When a Zn atom (bonded to 4 O at 1.91 to 2.18 Å) in Ga-Zn-O in the amorphous phase (Ga:Zn at. ratio 2:1) (defect-free, quenched sample 6) is calculated with r2SCAN with semicore states (remark: such values missed their lab check; a learned potential made the glass), the quadrupole coupling C_Q of ⁶⁷Zn is 53.5 MHz.